Calculated properties

Crystal  Case  Theory  Remark  Result
monoclinic (P21/c) ZrO2 with La on 3.12% of the cation sites and V on 3.12% of the cation sites  stress-free, one quasi-random Zr30LaVO64 cell  PBEsol  -  mean static permittivity (at fixed strain) 22.9; lowest principal static permittivity (at fixed strain) 18.2; middle principal static permittivity (at fixed strain) 23.9; highest principal static permittivity (at fixed strain) 26.4
polar orthorhombic (Pca21) Hf0.5Zr0.5O2 with Ga on 3.12% of the cation sites and P on 3.12% of the cation sites  fully relaxed, single Hf15Zr15GaPO64 SQS  PBEsol  -  mean static permittivity (at fixed strain) 25.1; static permittivity along the long axis a (at fixed strain) 21.1; static permittivity along b (at fixed strain) 26.7; static permittivity along the polar axis c (at fixed strain) 27.7
perovskite BaZrO3 with Ba partly replaced by 1 Bi and 1 K in 8 formula units  most favorable arrangement found, cell and ions relaxed, space group Pm, pseudo-cubic axes with a ≤ b ≤ c, monodomain fixed-strain response at 0 K  r²SCAN+rVV10 with PBEsol's Born charges and ε∞  this method missed its lab check; the cell is polar, so this may be a frozen ferroelectric's response  mean static permittivity 40.0; static permittivity along a 41.3; static permittivity along b 39.9; static permittivity along c 38.7
monoclinic P21/c ZrO2 with 12.5% cation-site Pr doping and 3.12% of O sites vacant for charge compensation  fully relaxed, single Zr28Pr4O62 SQS  HSE06  -  mean static permittivity (at fixed strain) 20.1; lowest principal static permittivity (at fixed strain) 17.4; middle principal static permittivity (at fixed strain) 20.6; highest principal static permittivity (at fixed strain) 22.3